Simulation summary

According to r2SCAN meta-GGA, crystalline InGaZnO4 (R3m) containing 7.7×10²⁰ cm⁻³ of substitutional Nb on 6.25% of the Ga positions (crystal with Ga and Zn in separate layers, periodic array of neutral dopants, at the undoped r2SCAN lattice, a competing form, site symmetry m) (remark: not checked against measurements) has an energy relative to the preferred form with site symmetry m of 0.01 eV, an average bond length around Nb of 1.983 Å, a shortest Nb nearest-neighbor distance of 1.912 Å, a d_max(Nb–NN) of 2.067 Å, a Nb off-center displacement of 0.08 Å and a total magnetic moment per dopant of 0.88 Bohr magnetons. According to r2SCAN meta-GGA, H-doped InGaZnO4 (R3m, 2.78% of O sites substituted, 1.4×10²¹ cm⁻³) (crystal with Ga and Zn in separate layers, periodic array of neutral dopants, site beside 1 Ga and 3 Zn, at the undoped r2SCAN lattice, lowest competing form, moved to the site beside 1 Zn and 3 In, site symmetry m) (remark: not checked against measurements) has an energy relative to the preferred form with site symmetry m of 0.44 eV, an average bond length around H of 2.222 Å, a shortest H nearest-neighbor distance of 1.773 Å, a d_max(H–NN) of 2.377 Å and a H off-center displacement of 0.17 Å. At the r2SCAN meta-GGA level, β-Ga2O3 (C2/m) with Al on 8.33% of the Ga sites (3.2×10²¹ cm⁻³) (periodic array of neutral dopants, site beside 6 O, at the undoped r2SCAN lattice, a competing form, moved to the site beside 4 O, site symmetry m) (remark: not checked against measurements) shows an energy relative to the preferred form with site symmetry m of 0.07 eV, an average bond length around Al of 1.780 Å, a shortest Al nearest-neighbor distance of 1.768 Å, a d_max(Al–NN) of 1.809 Å and an Al off-center displacement of 0.00 Å. At the r2SCAN meta-GGA level, ZnO (P63mc) with Nb on 2.78% of the Zn sites (1.2×10²¹ cm⁻³) (periodic array of neutral dopants, at the undoped r2SCAN lattice, a competing form, site symmetry 3m) (remark: not checked against measurements) shows an energy relative to the preferred form with site symmetry m of 0.05 eV, an average bond length around Nb of 2.008 Å, a shortest Nb nearest-neighbor distance of 1.985 Å, a d_max(Nb–NN) of 2.076 Å, a Nb off-center displacement of 0.26 Å and a total magnetic moment per dopant of 1.53 Bohr magnetons. According to r2SCAN meta-GGA, C2/m β-Ga2O3 with 5.56% F-for-O substitution (3.2×10²¹ dopants per cm³) (periodic array of neutral dopants, site beside 3 Ga (1 of them tetrahedral), at the undoped r2SCAN lattice, a competing form, moved to the site beside 4 Ga, site symmetry m) (remark: not checked against measurements) has an energy relative to the preferred form with site symmetry m of 0.21 eV, an average bond length around F of 2.175 Å, a shortest F nearest-neighbor distance of 1.938 Å, a d_max(F–NN) of 2.285 Å and a F off-center displacement of 0.17 Å. According to r2SCAN meta-GGA, β-Ga2O3 (C2/m) with Ge on 4.17% of the Ga sites (1.6×10²¹ cm⁻³) (periodic array of neutral dopants, site beside 4 O, at the undoped r2SCAN lattice, a competing form, moved to the site beside 6 O, site symmetry m) (remark: not checked against measurements) has an energy relative to the preferred form with site symmetry m of 0.09 eV, an average bond length around Ge of 1.933 Å, a shortest Ge nearest-neighbor distance of 1.885 Å, a d_max(Ge–NN) of 1.993 Å and a Ge off-center displacement of 0.02 Å. At the r2SCAN meta-GGA level, C2/m β-Ga2O3 with 8.33% Sn-for-Ga substitution (3.2×10²¹ dopants per cm³) (periodic array of neutral dopants, site beside 6 O, at the undoped r2SCAN lattice, a competing form, moved to the site beside 4 O, site symmetry m) (remark: not checked against measurements) shows an energy relative to the preferred form with site symmetry m of 0.63 eV, an average bond length around Sn of 1.979 Å, a shortest Sn nearest-neighbor distance of 1.960 Å, a d_max(Sn–NN) of 1.990 Å and a Sn off-center displacement of 0.02 Å.